DFT results

We ran r2SCAN+rVV10 on ZnLiPSe4 in I-4 and found that its hole mass (in the ab plane) is 0.82 m_e and its hole mass (along c) is 1.1 m_e. We ran r2SCAN meta-GGA on TbS2 (terbium disulfide) in P4/nmm and found that its interband ε2 (0.5 eV) is 4.2, its interband ε2 (0.75 eV) is 1.2, its interband ε2 (1 eV) is 0.69, its interband ε2 (1.25 eV) is 0.73, its interband ε2 (1.5 eV) is 0.84 and its interband ε2 (2 eV) is 0.97. When magnesium platinum silicide (Mg5Pt10Si16) in F-43m is calculated with r2SCAN meta-GGA, the elastic constant (C11) is 226 GPa, the elastic constant (C12) is 99.5 GPa and the elastic constant (C44) is 73.7 GPa. When lanthanum platinum telluride (La5PtTe4) in I4/mmm is calculated with r2SCAN+rVV10, the wavelength (dip in reflectance) is 530 nm and the reflectance (dip in reflectance) is 18 %.